Calculations on Sn_Al (site 1 of 4) in rhombohedral Al4PAs3 (R3m, rhombohedral) (+3% (0001) biaxial strain ({111} of the parent cubic lattice), 1 out of 16 replaced) with PET-OMat-S (machine-learned potential) yield an energy of substitution of 1.22 eV.